Relaxed structures from a DFT study of the aqueous oxidation of the Si-H bond of SiH-H on an edge of a ten-atom cage cut from silicon and capped with H, as on a (100) face (a cluster model of silicon) by H2O2 with HCl; 3 further explicit waters, its parts already together, one-step oxidation

They can include metastable forms and fragments. Learned potentials proposed many of the starting structures.

The reactants' complex (1 Cl, 25 H, 5 O and 10 Si atoms, singlet), relaxed in B3LYP-D4 in a continuum of water:
41
pbc="F F F"
Si 3.71 0.205 -1.82
Si 1.736 1.397 -1.369
Si 1.623 1.654 0.962
Si 1.383 -0.442 1.988
Si 3.359 -1.631 1.534
Si 3.616 -1.902 -0.786
Si 1.779 -3.095 -1.634
Si -0.203 -1.916 -1.186
Si -0.035 0.154 -2.277
Si -0.386 -1.735 1.147
H -0.246 -3.107 1.715
O -4.522 -0.194 2.79
O -5.326 0.525 1.832
Cl -2.272 1.821 3.361
O -1.786 1.372 0.499
O -3.797 -0.001 -0.413
O -1.526 3.609 -0.722
H 3.88 0.032 -3.29
H 4.889 0.961 -1.311
H 1.804 2.736 -2.025
H 0.563 2.611 1.368
H 2.928 2.223 1.409
H 1.24 -0.276 3.463
H 4.534 -0.896 2.082
H 3.315 -2.969 2.188
H 4.874 -2.654 -1.066
H 1.723 -4.445 -1.005
H 1.939 -3.284 -3.104
H -1.367 -2.678 -1.727
H 0.284 -0.11 -3.71
H -1.317 0.905 -2.243
H -1.714 -1.219 1.561
H -1.324 3.459 -1.66
H -4.128 0.297 -1.276
H -3.812 0.465 3.023
H -4.868 0.324 0.98
H -1.954 1.543 1.493
H -3.579 -0.941 -0.528
H -2.568 0.851 0.119
H -0.751 4.079 -0.373
H -1.698 2.271 0.011

The products' complex (1 Cl, 25 H, 5 O and 10 Si atoms, singlet), relaxed in B3LYP-D4 in a continuum of water:
41
pbc="F F F"
Si 3.829 -2.113 -0.27
Si 1.499 -2.392 -0.197
Si 0.578 -1.376 -2.102
Si 1.034 0.927 -2.067
Si 3.364 1.223 -2.127
Si 4.36 0.174 -0.278
Si 3.536 1.151 1.689
Si 1.206 0.883 1.785
Si 0.658 -1.398 1.757
Si 0.205 1.883 -0.092
H -2.368 0.827 -0.986
O -3.05 0.262 -1.496
O -1.453 1.646 -0.048
Cl -4.915 -0.749 1.95
O -5.352 0.985 -0.614
O -3.11 -1.985 -0.271
O -2.721 1.461 2.242
H 4.374 -2.763 -1.495
H 4.459 -2.765 0.912
H 1.17 -3.848 -0.2
H 1.191 -1.979 -3.319
H -0.887 -1.618 -2.164
H 0.412 1.59 -3.251
H 3.695 2.675 -2.117
H 3.9 0.64 -3.388
H 5.841 0.349 -0.343
H 4.16 0.506 2.878
H 3.878 2.6 1.722
H 0.671 1.514 3.028
H -0.823 -1.555 1.805
H 1.226 -2.084 2.951
H 0.49 3.346 -0.091
H -3.39 0.735 2.191
H -2.247 -2.232 0.098
H -3.007 -0.673 -1.067
H -1.916 1.598 0.846
H -5.324 0.5 0.249
H -3.656 -1.706 0.507
H -3.972 0.623 -1.219
H -2.135 1.214 2.974
H -5.411 1.924 -0.379
